First-principles data

Calculations on Ag₆AlSn (P4/mmm) with r²SCAN yield a reflectance (450 nm) of 59 %, a reflectance (550 nm) of 79 %, a reflectance (633 nm) of 86 % and a reflectance (650 nm) of 87 %. With r²SCAN, we obtain for Co₂VIn (P4/mmm) a log moment slope with log volume of 1.47 and a hydrostatic bulk modulus of 158 GPa. Calculations on Sr₂SnBi₂ (P4/mbm) with r2SCAN+rVV10 yield a field gradient Vzz (Sr) of 2.39 ×10²¹ V/m², a field gradient's asymmetry (Sr) of 0.18, a quadrupole coupling size (Sr) of 17.7 MHz, a highest NQR line (Sr) of 2.94 MHz, a field gradient Vzz (Sn) of -19.6 ×10²¹ V/m² and a field gradient's asymmetry (Sn) of 0.00. With r2SCAN+rVV10, we obtain for K3P11 (Pbcn) a mean electron effective mass of 1.30 electron masses. With r2SCAN+rVV10, we obtain for SrAg₂NpBr₈ (P1̄) an effective density of valence states at 300 K of 2.9e+20 per cm³, a distance to the next valence band of its spin of 0.10 eV and a distance to the valence top of the other spin of 0.01 eV. Calculations on Li₂CoO₃ (C2/m) with r2SCAN+U yield an electron density of states mass of 7.2 m_e, an effective density of conduction states at 300 K of 4.8e+20 per cm³, a distance to the next conduction band of its spin of 0.15 eV, a hole mass of 3.4 m_e, a hole density of states mass of 3.6 m_e and an effective density of valence states at 300 K of 1.7e+20 per cm³. Calculations on Sc3Au4Al2 (C2/m) with r²SCAN yield a colour CIELAB (L*) of 77, a colour CIELAB (a*) of 1, a colour CIELAB (b*) of 6 and a colour CIELAB (C*) of 6. With r²SCAN, we obtain for YScCuIn (F4̄3m) an absorption of a small sphere in water (400 to 700 nm) of 17 μm²/μm³ and an absorption of a small sphere in water (700 to 1350 nm) of 6.6 μm²/μm³. Calculations on BaFe2Nb2(PO4)6 (R3) with r2SCAN+U yield a mean electron effective mass of 37.00 electron masses. With r²SCAN, we obtain for Zr₃Cu (Cmcm) a permittivity at 633 nm (ε1) of -4.3 and a permittivity at 633 nm (ε2) of 24. With r²SCAN, we obtain for Fe₃Co₃Ga₂ (Pmmm) a nearest neighbours (Co–Ga) of 2.45 Å, a nearest neighbours (Fe–Co) of 2.46 Å and a nearest neighbours (Fe–Fe) of 2.48 Å. Calculations on C15 YFe₂ with r²SCAN yield a volume of 16.6 Å³ per atom.